Calculated properties

## V2NbO6 (P1)
r2SCAN+U results
G: 73 GPa
tensile modulus: 187 GPa

## BiSc2Te (Pbcm)
r2SCAN+rVV10 results
G: 40 GPa
tensile modulus: 101 GPa

## KIO4 (I4_1/a)
r2SCAN results
G: 14 GPa
tensile modulus: 36 GPa

## Sr7MgAl12O24Se2 (R3m)
r2SCAN results
G: 34 GPa
tensile modulus: 89 GPa

## Ga8GeO14 (Pmc2_1)
r2SCAN results
G: 54 GPa
tensile modulus: 139 GPa

## stannite ZnCu2GeTe4
r2SCAN results
G: 26 GPa
tensile modulus: 68 GPa

## SrZn3Ga (I4mm)
r2SCAN results
G: 31 GPa
tensile modulus: 79 GPa

## Hf2BN (Cmcm)
r2SCAN+rVV10 results
G: 150 GPa
tensile modulus: 372 GPa

## Al4CdP4Se (Cm)
r2SCAN+rVV10 results
G: 41 GPa
tensile modulus: 106 GPa

## C6H4SBr2 (P21/c)
r2SCAN+rVV10 results
G: 7 GPa
tensile modulus: 17 GPa

## SnAg3Li3 (R3m)
r2SCAN+rVV10 results
G: 17 GPa
tensile modulus: 45 GPa

## Cu2Pd3La3 (P-62m)
r2SCAN results
G: 29 GPa
tensile modulus: 78 GPa

## Zn2TcTi3 (P-3m1)
r2SCAN results
G: 65 GPa
tensile modulus: 172 GPa

## H10B2N2 (Pc)
r2SCAN results
G: 6 GPa
tensile modulus: 15 GPa

## W8Nb (I4/mmm)
r2SCAN results
G: 147 GPa
tensile modulus: 379 GPa

## CaIrSn2 (Cmcm)
r2SCAN results
G: 44 GPa
tensile modulus: 112 GPa